{"formula": "ZrBr3 adsorbed on Al-terminated D023-ZrAl3(110)", "xc": "detailed balance with unit sticking on r2SCAN+rVV10//rev-vdW-DF2", "remark": "the same calculation in rev-vdW-DF2 missed its lab check on binding energies", "lg(k_des/s⁻¹) at T = 200 °C": -13.8, "lg(k_des/s⁻¹) at T = 300 °C": -8.4, "lg(k_des/s⁻¹) at T = 400 °C": -4.6}
{"formula": "CH3NHCH2CH2N(CH3)CH3 adspecies on the Al termination of NiAl(100)", "xc": "detailed balance with unit sticking on optB88-vdW//rev-vdW-DF2", "remark": "the same calculation in rev-vdW-DF2 missed its lab check on binding energies", "lg(k_des/s⁻¹) at T = 200 °C": -2.0, "lg(k_des/s⁻¹) at T = 300 °C": 1.8, "lg(k_des/s⁻¹) at T = 400 °C": 4.4}
{"formula": "Al(CH3CH(CH2)CH3)2Cp adsorbed on Al/Cu-terminated η2-CuAl(001) (axes b < c < a)", "xc": "detailed balance with unit sticking on rev-vdW-DF2", "remark": "this method missed its lab check on binding energies; an adsorbate's ring lies on the surface, and has nearly left its metal", "lg(k_des/s⁻¹) at T = 200 °C": 1.8, "lg(k_des/s⁻¹) at T = 300 °C": 5.1, "lg(k_des/s⁻¹) at T = 400 °C": 7.3}
{"formula": "SiF4 adspecies on the Si termination of Mo5Si3(110)", "xc": "detailed balance with unit sticking on rev-vdW-DF2", "remark": "this method missed its lab check on binding energies", "lg(k_des/s⁻¹) at T = 200 °C": 12.9, "lg(k_des/s⁻¹) at T = 300 °C": 13.2, "lg(k_des/s⁻¹) at T = 400 °C": 13.3}